First-principles data

the reaction TaCl5(g) + SiH2Cl2(g) → Ta(SiHCl2)Cl4(g) + HCl(g) was studied in ωB97X-D3(BJ) (remark: an atom bridges the metal and another atom in the product), where its Ta-Si bond length in the first product (bond formed by the reaction) equals 2.55 Å, its first-product Mayer bond order for the newly created Ta–Si bond equals 0.86 and its first product's Hirshfeld charge on tantalum equals 0.46 e.